Within DFT-r2SCAN, the (0 1 1) facet of orthorhombic RbTiWO5F in Ima2 (remark: perhaps lowered by a distortion) is found to have a surface energy of 0.85 J/m2. Within DFT-r2SCAN, triclinic La7TiNb24O72 in P1 is found to have a magnetic moment of 0.00 μB/atom. Within DFT-r2SCAN, the (1 0 1) facet of orthorhombic Ga3O3N in Imm2 is found to have a surface energy of 1.54 J/m2. monoclinic Zr2CuSi2 in C2/m was studied in DFT-r2SCAN, where its magnetic moment equals 0.00 μB/atom.